* SmRhSn (space group P-62m): r²SCAN plasma energy (a) 2.8 eV, plasma energy (c) 4.1 eV
* LaNi (space group #63): r²SCAN plasma energy 4.5 eV, root mean square Fermi speed 0.47 ×10⁶ m/s, coupling weighted logarithmic mean phonon energy 8.0 meV, coupling weighted root mean square phonon energy 9.5 meV, lambda times mean square phonon energy 67 meV², phonon energy below which half of lambda lies 8.2 meV